First-principles data

crystal	space group	system	theory	remark	result	expt.
orthorhombic Ni5Pt	Cmmm, No. 65	NM calculation	PBE	-	energy relative to the ferromagnetic start 58.98 meV per Ni atom	-
trigonal AuCu9Ga2	P3m1, No. 156	-1.6% (0001) biaxial strain	PBE	doubtful	energy relative to the unstrained cell 4.093 meV/atom	-
tetragonal CaCd2O4Pb	P4/mmm, No. 123	-	MACE-MPA-0 (machine-learned potential)	without LO-TO splitting	highest zone-center phonon frequency 519 cm⁻¹	-
BrNZn2	-	nanosheet, biaxial in-plane strain ε = +2%	PET-OMat-S (machine-learned potential)	-	lowest optical phonon at the zone centre (negative if imaginary) 67.65 cm⁻¹	-
rhombohedral CdGe2O6Zn	R3, No. 146	-	RPBE+D3	-	mean electron effective mass 0.20 electron masses	-
trigonal LiNaOS	P3m1, No. 156	-	PBEsol	-	volume 16.4 Å³ per atom	-
ordered Cd0.5Zn0.5Cl2	-	nanosheet, biaxial in-plane strain ε = +3.6%	MACE-MPA-0 (machine-learned potential)	without LO-TO splitting	highest zone-center phonon frequency 217 cm⁻¹	-
trigonal CNNbW	P3m1, No. 156	-	PBEsol	-	density of states within about 0.2 eV of the Fermi level 0.248 states/eV per atom; mean Fermi velocity 3.924 10⁵ m/s	-
monoclinic CrTaTe4	P2/m, No. 10	uniaxial [010] strain of +2%, laterally clamped	LDA	-	density of states within about 0.2 eV of the Fermi level 0.451 states/eV per atom; spin polarisation near the Fermi level 3.94 %; largest spin moment on one atom 2.719 μB	-
tetragonal CuIr2Ni	I4/mmm, No. 139	-	WC	-	density of states within about 0.2 eV of the Fermi level 1.456 states/eV per atom; mean Fermi velocity 2.737 10⁵ m/s	-
rhombohedral FeO3Ti	R3c, No. 161	-	PBE	-	largest spin moment on one atom 3.393 μB	FeO3Ti (ilmenite, R-3): ordered moment = 4 μB (for Fe)
Ge3SiO8	P2	-2.25% biaxial strain in the (100) plane	mBJ	-	calculated smallest direct gap 4.847 eV	-